PBEsol+DMFT at 600 K with a fixed double counting, paramagnetic gives Fe4Pt (R-3m) (double counting: fixed, bands: pbesol, kelvin: 600) an E_g (DMFT, paramagnetic) of 0.0 eV, a largest PM-state long-lived site magnetic moment along one axis calculated with DMFT of 2.37 μ_B and a max. local √⟨m_z²⟩ (DMFT) of 2.66 μ_B.

PBEsol+DMFT at 600 K with a fixed double counting, paramagnetic predicts that Fe5Co6Al (Immm) has an E_g (DMFT, paramagnetic) of 0.0 eV, a max. local √⟨m_z²⟩ (DMFT) of 2.72 μ_B and a largest PM-state long-lived site magnetic moment along one axis calculated with DMFT of 2.48 μ_B.

r2SCAN+DMFT at 600 K with a fixed double counting, paramagnetic gives LiV2N3 (Cmcm) an E_g (DMFT, paramagnetic) of 0.0 eV, a DFT+DMFT mass enhancement factor of 1.28, a Sommerfeld parameter γ per f.u. in dynamical mean-field theory (DMFT) of 11.1 mJ/(mol K²), a max. local √⟨m_z²⟩ (DMFT) of 1.65 μ_B and a largest PM-state long-lived site magnetic moment along one axis calculated with DMFT of 0.20 μ_B.

PBEsol+DMFT at 600 K with a fixed double counting, paramagnetic gives MnNi6Zn (P4/mmm) an E_g (DMFT, paramagnetic) of 0.0 eV, a max. local √⟨m_z²⟩ (DMFT) of 3.56 μ_B and a largest PM-state long-lived site magnetic moment along one axis calculated with DMFT of 3.34 μ_B.

r2SCAN+DMFT at 600 K with a fixed double counting, paramagnetic gives MnCo5Zn4 (P4/mmm) (double counting: fixed, bands: r2scan, kelvin: 600) an E_g (DMFT, paramagnetic) of 0.0 eV, a largest PM-state long-lived site magnetic moment along one axis calculated with DMFT of 2.77 μ_B and a max. local √⟨m_z²⟩ (DMFT) of 3.14 μ_B.

PBEsol+DMFT at 300 K with a fixed double counting, paramagnetic gives FeCoB2 (Pmc21) (double counting: fixed, bands: pbesol, kelvin: 300) an E_g (DMFT, paramagnetic) of 0.0 eV, a DFT+DMFT mass enhancement factor of 2.18, a Sommerfeld parameter γ per f.u. in dynamical mean-field theory (DMFT) of 24.2 mJ/(mol K²), a largest PM-state long-lived site magnetic moment along one axis calculated with DMFT of 0.58 μ_B and a max. local √⟨m_z²⟩ (DMFT) of 1.83 μ_B.

r2SCAN+DMFT at 600 K with a fixed double counting, paramagnetic predicts that LaCo2Ge2 (I4/mmm) has an E_g (DMFT, paramagnetic) of 0.0 eV, a max. local √⟨m_z²⟩ (DMFT) of 1.44 μ_B and a largest PM-state long-lived site magnetic moment along one axis calculated with DMFT of 0.37 μ_B.

r2SCAN+DMFT at 600 K with a fixed double counting, paramagnetic gives Fe2Pt3 (Fdd2) an E_g (DMFT, paramagnetic) of 0.0 eV, a max. local √⟨m_z²⟩ (DMFT) of 2.91 μ_B and a largest PM-state long-lived site magnetic moment along one axis calculated with DMFT of 2.72 μ_B.

PBEsol+DMFT at 600 K with a fixed double counting, paramagnetic predicts that PrCoSi (P4/nmm) (remark: 4f levels left out; 4f moments left out) has an E_g (DMFT, paramagnetic) of 0.0 eV, a DFT+DMFT mass enhancement factor of 1.59, a Sommerfeld parameter γ per f.u. in dynamical mean-field theory (DMFT) of 11.0 mJ/(mol K²), a max. local √⟨m_z²⟩ (DMFT) of 1.42 μ_B and a largest PM-state long-lived site magnetic moment along one axis calculated with DMFT of 0.32 μ_B.

PBEsol+DMFT at 600 K with a fixed double counting, paramagnetic predicts that MnAl3 (Cmcm) (double counting: fixed, bands: pbesol, kelvin: 600) has an E_g (DMFT, paramagnetic) of 0.0 eV, a DFT+DMFT mass enhancement factor of 1.91, a Sommerfeld parameter γ per f.u. in dynamical mean-field theory (DMFT) of 11.7 mJ/(mol K²), a largest PM-state long-lived site magnetic moment along one axis calculated with DMFT of 0.90 μ_B and a max. local √⟨m_z²⟩ (DMFT) of 2.16 μ_B. In experiments on MnAl3 (phase not stated), the band gap is 0 eV (metallic, no gap).

r2SCAN+DMFT at 600 K with a fixed double counting, paramagnetic gives MgTi2O4 (R3m) an E_g (DMFT, paramagnetic) of 0.0 eV, an equal-time local moment from DMFT of 1.359 μ_B and a long-time local moment from DMFT of 0.44 μ_B.

r2SCAN+DMFT at 600 K with a fixed double counting and no 4f levels on trivalent Ce, paramagnetic gives CeNiBC (P4/nmm) an E_g (DMFT, paramagnetic) of 0.0 eV, an equal-time local moment from DMFT of 1.006 μ_B, a DFT+DMFT mass enhancement factor of 1.18, a long-time local moment from DMFT of 0.05 μ_B and a Sommerfeld parameter γ per f.u. in dynamical mean-field theory (DMFT) of 2.9 mJ/(mol K²).